At the B3LYP-D4/C-PCM with no outer waters level, aqueous [Ru(C2H4NO2)(H2O)4]²⁺ (octahedral, doublet, ligand bound by 1 amine N and 1 carboxyl O; ligand, in any protonation state: glycinate) shows a r(O–H) for the most positive H of 0.974 Å, a zero-point energy (ZPE) of 459.1 kJ mol⁻¹ and a coordination number of Ru of 6.
At the r²SCAN+rVV10 level, a 5-atom Cu cluster on W(110), with half a layer of O in threefold hollows (2×1) (lowest flat-lying form) shows a smallest Cu-Cu separation within the cluster of 2.32 Å, a shortest adsorbate–O(surface) distance of 1.97 Å, a cluster net charge from Bader analysis of 0.45 e, a sum of the Hirshfeld spin moments of the cluster atoms of 0.0 μB and an E_adh (vs. isolated cluster at its as-adsorbed geometry, positive if bound) of 7.89 eV.
At the DFT-PBEsol level, Mg/Si co-substituted wurtzite AlN with cation-site fractions of 12.5% Mg and 12.5% Si (single-domain, fully relaxed Al36Mg6Si6N48 supercell, one special quasi-random structure) (remark: not checked against measurements) shows a stiffness coefficient C11 of 352 GPa, a stiffness coefficient C12 of 130 GPa, a stiffness coefficient C13 of 104 GPa, a stiffness coefficient C33 of 325 GPa and a stiffness coefficient C44 of 104 GPa.
At the r²SCAN + Landauer transport level, Co substituting for Cu at the (211) twin boundary in θ-CuAl2 (2.71 solute atoms per nm²) (remark: this method missed its lab check on pure metals' clean boundaries; may include another fault beside the boundary; may not be converged) shows an added area-specific resistance vs. the undoped boundary of 0.113 fΩ m², a specific resistance of 1.03 fΩ m², an average reflection probability R of 49.4 % and a Landauer conductance per unit area of 0.4813 ×10¹⁵ S/m².
According to r²SCAN+rVV10, layered hexagonal (held flat) AlN with Zn on 12.5% of the cation sites and Zr on 12.5% of the cation sites (stress-free, one quasi-random Al36Zn6Zr6N48 cell) has an effective coordination of N atoms of 4.3 and a d_mean(N), bond length of 1.977 Å.
According to r²SCAN with spin–orbit coupling + Boltzmann transport with a constant mean free path, WAl12 in Im-3 (r2SCAN structure) (remark: the same calculation in r2SCAN missed its lab check) has an apparent charge-carrier density from the modulus of the mean Hall constant at 295 K of 0.991 ×10²² cm⁻³ and a Hall mobility at 295 K divided by the mean free path in nm of 2.72 cm²/(V s).
At the DFT-PBEsol level, Σ3 (110)/(114)[1-10] ATGB in fcc Al (remark: the same calculation in r2SCAN missed its lab check) shows a grain-boundary energy, γ_GB of 0.296 J m⁻².
According to DFT-r2SCAN, an interstitial S atom in nickel monoaluminide (NiAl) in Pm-3m (ground-state configuration, S adjacent to 4 Ni and 2 Al, for H2S reacting to give dissolved S and free H2) (remark: not checked against measurements) has an E_sol (no ZPE) of 4.46 eV and a ZPE-corrected solution energy of 4.39 eV.